Computed values

r2SCAN run on titanium dioxide on SiGe3 (remark: a learned potential made the glass; this method failed its lab check) finished: density of the insulating layer = 3.211 g/cm3, insulator's high-frequency relative permittivity ε_∞ = 4.547
r2SCAN run on amorphous Sc0.9Zr0.1O1.55 on Si (remark: a learned potential made the glass; this method failed its lab check) finished: density of the insulating layer = 3.889 g/cm3, insulator's high-frequency relative permittivity ε_∞ = 4.226
r2SCAN run on Al0.7Ta0.3O1.54N0.17 on silicon (remark: a learned potential made the glass; this method failed its lab check) finished: density of the insulating layer = 4.768 g/cm3, insulator's high-frequency relative permittivity ε_∞ = 3.264
r2SCAN run on alumina on gallium antimonide (remark: a learned potential made the glass; this method failed its lab check) finished: density of the insulating layer = 3.015 g/cm3, insulator's high-frequency relative permittivity ε_∞ = 2.713
r2SCAN run on titanium dioxide on ML molybdenum disulfide (remark: a learned potential made the glass; this method failed its lab check) finished: density of the insulating layer = 3.211 g/cm3, insulator's high-frequency relative permittivity ε_∞ = 4.547
r2SCAN run on Sc0.9Al0.1O1.5 on ML tungsten diselenide (remark: a learned potential made the glass; this method failed its lab check) finished: density of the insulating layer = 3.614 g/cm3, insulator's high-frequency relative permittivity ε_∞ = 4.056
r2SCAN run on amorphous Sc0.8Al0.2O1.5 on Ge (remark: a learned potential made the glass; this method failed its lab check) finished: density of the insulating layer = 3.555 g/cm3, insulator's high-frequency relative permittivity ε_∞ = 3.908
r2SCAN run on AlO0.33N0.78 on ML molybdenum disulfide (remark: a learned potential made the glass; this method failed its lab check) finished: density of the insulating layer = 3.034 g/cm3, insulator's high-frequency relative permittivity ε_∞ = 3.930
r2SCAN run on alumina on AlGaAs2 (remark: a learned potential made the glass; this method failed its lab check) finished: density of the insulating layer = 3.015 g/cm3, insulator's high-frequency relative permittivity ε_∞ = 2.713
r2SCAN run on Ti0.9Mg0.1O1.9 on gallium nitride (remark: a learned potential made the glass) finished: density of the insulating layer = 3.285 g/cm3, insulator's high-frequency relative permittivity ε_∞ = 4.474
r2SCAN run on amorphous Al0.8Ta0.2O1.7 on monolayer WS2 (remark: a learned potential made the glass; this method failed its lab check) finished: density of the insulating layer = 4.182 g/cm3, insulator's high-frequency relative permittivity ε_∞ = 2.951
r2SCAN run on Sc0.9Ta0.1O1.37N0.15 on ML tungsten diselenide (remark: a learned potential made the glass; this method failed its lab check) finished: density of the insulating layer = 4.243 g/cm3, insulator's high-frequency relative permittivity ε_∞ = 4.448